First-principles data

[r2SCAN+rVV10] platinum silicide (100) [Pnma]/Te2SO7(110) [Pmn21] interface: smallest cross-interface atomic separation = 1.63 angstrom, interfacial dipole shift = -0.372 eV
[r2SCAN+rVV10] platinum(100) [Fm-3m]/scandium(III) sulfide (111) [Fddd] interface: smallest cross-interface atomic separation = 2.29 angstrom, interfacial dipole shift = 0.303 eV
[r2SCAN+rVV10] beryllium selenide (110) [F-43m]/Ba3P4(100) [Fdd2] interface: smallest cross-interface atomic separation = 2.08 angstrom
[r2SCAN+rVV10] Pnma SrRuO3(010) on P4/nmm PrSF(001): smallest cross-interface atomic separation = 2.38 angstrom, interfacial dipole shift = -1.87 eV